[DFT (r2SCAN)] monoclinic As2CaP in C2/m, no. 12: computed bandgap energy = 0.0 eV
[DFT (r2SCAN)] orthorhombic IrLuMg2 in Cmcm, no. 63: magnetic moment = 0.0 μB/atom